Calculated properties

| Formula | System | Method | Result |
|---|---|---|---|
| Si-I | Al_Si-Cr_i associate, charge state +1, S = 2, approximately Cs symmetry | DD-PBE0 on HSE06 geometries | total spin-up minus spin-down population of the Al atoms 0.01 electrons; total spin-up minus spin-down population of the Cr atoms 3.42 electrons; total spin-up minus spin-down population of the Si atoms 0.57 electrons |
| θ-Al2O3 | V_O center, -1 charge state, spin-1/2, at the O site with 3 Al neighbors at an average distance of 1.79 Å, near-Cs symmetry | DD-PBE0 on HSE06 geometries | total spin-up minus spin-down population of the Al atoms 0.69 electrons; total spin-up minus spin-down population of the O atoms 0.31 electrons |